| Crystal | Symmetry | Method | Atomic volume [A^3/atom] |
|---|---|---|---|
| trigonal WMo2 | P-3m1 | r²SCAN | 15.7 |